At the DFT-HSE06 level, the (11-20) surface of BaTlAs in P3m1 (6.9 Å film) shows a calculated energy gap of 1.06 eV.
According to TPSS, the (1 1 0) magnesium boronitride surface in P4/mmm (10.9 Å film) has a calculated energy gap of 0.62 eV.
At the MS-B86bl level, Cs₄AuBr₃ in Cmmm shows a calculated energy gap of 3.90 eV.
According to DFT-r2SCAN, hcp hafnium metal has a calculated energy gap of 0.00 eV. In the lab, it shows a band gap of 0 eV (hcp, a metal, no gap).